Computed values

Task: estimate the LAK ΔSCF on r2SCAN geometries result for an O atom (neighbours Ga at 1.88 Å (which has 4 O), Ga at 1.88 Å (5 O), In at 2.07 Å (5 O); 3.93 Å from the defect) at an O vacancy (charge 0; the missing O was bonded to 2 In, 1 Ga and 1 Zn; nearest metals Zn at 1.5 Å, In at 1.9 Å, Ga at 2.1 Å, In at 3.0 Å and Ga at 3.6 Å) in amorphous InGaZnO4 (cooled at 3 K/ps) (remark: not checked against measurements; a learned potential made the glass; includes a lasting rearrangement of the glass).
Answer: ΔBE(O 1s) relative to the O mean in the defect-free film 0.26 eV